Computed values

Si(111):H with a single H on every topmost Si atom, Mo atom (in ClMoO2; bonded to 2 O and Cl, and to Si of the surface) of the adsorbed product of the step Si-H* + MoO2Cl2 → Si-MoO2Cl* + HCl, at a coverage of 0.87/nm²; HSE06 ΔSCF on r2SCAN+rVV10 geometries (remark: its lab check passed, but had no case like this; its calibration, in a metal, may not carry over; the product may have lower forms; less sure, as electrons probably drifted into a level that the hole pulls down; less sure for a transition metal in a compound); Mo 3d5/2 core-level binding energy (CLBE, from the surface's pre-adsorption vacuum level, aligned to one measured peak): 236.15 eV
alpha-cristobalite SiO2 (101) surface, single silanol coverage 4.9 /nm², reaction O-H* + PO(OMe)3 → O-PO(OMe)2* + MeOH (first ligand exchange), periodic surface cell, 1.63 nm²; transition-state theory on RPBE//r2SCAN+rVV10 (remark: r2SCAN+rVV10 missed its lab check on barriers); log10 r (r in s⁻¹ per free site), from the gas phase at 1 Torr and 200 °C: -21.7; log10 r (r in s⁻¹ per free site), from the gas phase at 1 Torr and 300 °C: -18.2; log10 r (r in s⁻¹ per free site), from the gas phase at 1 Torr and 400 °C: -15.7; log10(k/s⁻¹) from the adsorbed state at 100 °C: -15.7; log10(k/s⁻¹) from the adsorbed state at 200 °C: -10.0; log10(k/s⁻¹) from the adsorbed state at 300 °C: -6.2
substrate-free HfO2 film with a thickness of 8 cation layers, cut parallel to the (110) plane of the polar Pca21 crystal, c as the polar axis, uptake of 1 HCl per surface in a 36 Å² cell; one-shot HSE06 on r2SCAN+rVV10 orbitals and geometries (remark: this method missed its lab check; sensitive to the arrangement of H; the k-mesh can miss a band edge); IP (bulk VBM, average of both sides): 8.86 eV
WSi2 in I4/mmm, free-standing 0.39 nm thick (001) film, 3 atomic layers, Si termination top and bottom, bulk-truncated d12(Si–W) = 1.29 Å; PBEsol on rescaled r2SCAN geometries (remark: this method missed its lab check on elements' work functions); work function Φ: 4.54 eV
bare Ru(0001) slab, C atom (bonded to H and 2 C, and to 2 Ru of the surface; one of 2 alike) of intact adsorbed (2,4-dimethylpentadienyl)(ethylcyclopentadienyl)ruthenium, at a coverage of 0.99/nm²; PBEsol ΔSCF on r2SCAN+rVV10 geometries (remark: its lab check passed, but had no case like this; partly dissociated, with a bond stretched by over 18%); C 1s core-level binding energy relative to EF (calibrated against one experimental peak): 284.84 eV
gaseous Ru(EtCp)Me(CO), name: carbonyl(ethylcyclopentadienyl)(methyl)ruthenium; ωB97M-V//ωB97X-D3(BJ) (remark: not checked against measurements); VIE: 7.49 eV; IE_ad: 7.06 eV; vertical electron affinity (VEA): 0.80 eV; electron affinity (adiabatic): 1.27 eV; first VDE of the corresponding monoanion: 1.64 eV
gas-phase dissociative electron attachment e⁻ + SiCpH2 → SiH2 + Cp⁻; B2GP-PLYP-D3(BJ)//ωB97X-D3(BJ) (remark: not checked against measurements); thermochemical threshold at 0 K: 0.29 eV
reduced-density amorphous InGaZnO4 (ρ = 5.24 g cm⁻³), O atom (bonded to 1 Ga and 2 Zn; 3.80 Å from the defect) at interstitial H (charge -1; as H on metal; nearest metals Ga at 1.6 Å, Zn at 2.4 Å, Zn at 2.4 Å, Zn at 2.8 Å and In at 3.0 Å); HSE06 on r2SCAN geometries (remark: such values missed their lab check; a learned potential made the glass; usually not the lowest form at this charge); ¹⁷O quadrupole coupling constant (C_Q): 4.68 MHz